Computed values

We ran LAK on r2SCAN geometries on an In atom (bonded to 5 O at 2.08 to 2.17 Å) in amorphous InGaZnO4 of low density (5.53 g/cm³) (defect-free, quenched sample 6) (remark: such values missed their lab check, which had only other elements; a learned potential made the glass; the sign means little, as η is near 1) and found that its C_Q (e²qQ/h) of ¹¹⁵In is 128 MHz.